Calculated properties

| Compound | Space group | Case | Method | Result | observed |
|---|---|---|---|---|---|
| tetragonal Li$_{2}$Ni$_{2}$Al$_{3}$ | I4/mmm, #139 | - | r2SCAN | mass per unit volume 3.71 g cm⁻³; energy relative to competing phases 32 meV atom⁻¹; atomisation energy per atom 3.76 eV per atom; electronic density of states at the Fermi level N(E$_{F}$) 0.30 per eV per atom | - |
| orthorhombic ZnIn$_{2}$TiO$_{6}$ | Pmmn, #59 | - | r2SCAN | mass per unit volume 6.12 g cm⁻³; energy relative to competing phases 18 meV atom⁻¹; atomisation energy per atom 5.04 eV per atom | - |
| triclinic K$_{7}$NaSr$_{8}$PbSn$_{7}$HCl$_{38}$F | P1, #1 | - | r²SCAN+rVV10 | mass per unit volume 3.37 g cm⁻³; atomisation energy per atom 3.74 eV per atom | - |
| rhombohedral BaLa$_{9}$Ge$_{2}$S$_{8}$ | R$\bar{3}$m, #166 | - | r2SCAN | mass per unit volume 5.44 g cm⁻³; energy relative to competing phases 10 meV atom⁻¹; atomisation energy per atom 5.61 eV per atom; electronic density of states at the Fermi level N(E$_{F}$) 0.45 per eV per atom | - |
| tetragonal Ru$_{2}$TaO$_{6}$ | P4$_{2}$/mnm, #136 | - | r2SCAN | mass per unit volume 8.03 g cm⁻³; energy relative to competing phases 41 meV atom⁻¹; atomisation energy per atom 6.01 eV per atom; electronic density of states at the Fermi level N(E$_{F}$) 0.18 per eV per atom | - |
| cubic PbMg$_{3}$Ti$_{4}$O$_{12}$ | Im$\bar{3}$, #204 | - | r2SCAN | mass per unit volume 5.24 g cm⁻³; energy relative to competing phases 87 meV atom⁻¹; atomisation energy per atom 6.02 eV per atom | - |
| triclinic Ba$_{16}$CrV$_{7}$F$_{48}$ | P$\bar{1}$, #2 | - | r²SCAN+U | mass per unit volume 4.73 g cm⁻³; energy relative to competing phases 45 meV atom⁻¹ | - |
| Pb2Zr2O7 | Imma | no spin | r2SCAN | mass per unit volume 7.62 g cm⁻³; atomisation energy per atom 5.71 eV per atom | - |
| tetragonal LaCo$_{2}$Ge$_{2}$ | I4/mmm, #139 | - | r2SCAN | mass per unit volume 7.70 g cm⁻³; energy relative to competing phases -12 meV atom⁻¹; atomisation energy per atom 4.77 eV per atom; electronic density of states at the Fermi level N(E$_{F}$) 0.64 per eV per atom | - |
| trigonal PbHg$_{2}$Sc$_{3}$Hf$_{3}$N$_{5}$ | P3m1, #156 | no spin | r2SCAN | mass per unit volume 10.53 g cm⁻³; atomisation energy per atom 5.72 eV per atom; electronic density of states at the Fermi level N(E$_{F}$) 0.275 per eV per atom | - |
| tetragonal Th$_{3}$Ta$_{2}$N$_{7}$ | I4/mmm, #139 | - | r2SCAN | mass per unit volume 11.46 g cm⁻³; energy relative to competing phases 106 meV atom⁻¹; atomisation energy per atom 7.22 eV per atom; electronic density of states at the Fermi level N(E$_{F}$) 0.23 per eV per atom | - |
| orthorhombic Zr$_{4}$N$_{5}$ | Cmcm, #63 | - | r2SCAN | mass per unit volume 6.36 g cm⁻³; atomisation energy per atom 7.01 eV per atom; electronic density of states at the Fermi level N(E$_{F}$) 0.104 per eV per atom | - |
| monoclinic La$_{3}$O$_{3}$(O$_{2}$)$_{2}$ | C2/m, #12 | - | r2SCAN | mass per unit volume 5.74 g cm⁻³; energy relative to competing phases 69 meV atom⁻¹; atomisation energy per atom 5.93 eV per atom | - |
| Cs5NiAs2 | P-3m1 | - | r2SCAN | mass per unit volume 3.58 g cm⁻³; energy relative to competing phases 40 meV atom⁻¹; atomisation energy per atom 2.09 eV per atom; electronic density of states at the Fermi level N(E$_{F}$) 0.35 per eV per atom | - |
| tetragonal Ni$_{2}$PtGa | P4/mmm, #123 | - | r2SCAN | mass per unit volume 12.70 g cm⁻³; energy relative to competing phases -16 meV atom⁻¹; atomisation energy per atom 4.85 eV per atom; electronic density of states at the Fermi level N(E$_{F}$) 0.46 per eV per atom | - |
| fcc Pa | - | no spin | r2SCAN | mass per unit volume 15.28 g cm⁻³; atomisation energy per atom 6.34 eV per atom; electronic density of states at the Fermi level N(E$_{F}$) 1.514 per eV per atom | Pa (I4/mmm): cohesive energy 606.7 kJ/mol (enthalpy of atomisation); Pa (alpha, body-centred tetragonal, I4/mmm): density 15.37 g/cm³ |